First-principles data

Crystal  Symmetry  Case  Functional  Remark  Result
Mo3Zn2N  P4132  (001) face, 10.1 Å thick  vdW-DF-C09  -  work function 4.11 eV
SbS2  -  freestanding sheet  HSE03  doubtful: the cell's symmetry or starting geometry may have kept it from a lower structure  calculated widest gap near the Fermi level 1.969 eV; calculated gap between filled and empty levels 1.969 eV